Computed values

Within r²SCAN+rVV10, the reaction pyridine → C5H4N* + H* (by C-H scission) on clean Mo(110) surface (1.12 nm² surface unit cell) is found to have a partial charge of the reacting Mo atom at the transition state from Bader analysis of 0.30 e, a partial charge of the reacting C atom at the transition state from Bader analysis of 0.03 e and a partial charge of the reacting H atom at the transition state from Bader analysis of -0.15 e.